First-principles data

TaMoS3Se (P-3m1) by PBE+D3(BJ) → formation energy -1.0 eV per atom
4H-SnS2 by PBE+D3(BJ) → shear modulus (Hill average) 23.24 GPa, Young's modulus (Hill average) 57.15 GPa, elastic constant C11 125.4 GPa, elastic constant C12 32.72 GPa, elastic constant C13 12.33 GPa